crystal & case & method & remark & infrared band strength per cell for out-of-plane polarisation [km/mol] \\
\hline
α-cristobalite SiO2(101) surface with 4.9 single silanol groups per nm² & band of the C-C stretch of CH3 bonded to C (mixed with the N-C stretch of CH3 bonded to N; the higher in wavenumber of 2 such; 3 modes per cell) at the reacting site after the step O-H* + Hf(NEtMe)4 → O-Hf(NEtMe)3* + HNEtMe, cell area 1.6 nm² & rev-vdW-DF2 & not checked against measurements; the product may have lower forms & 270 \\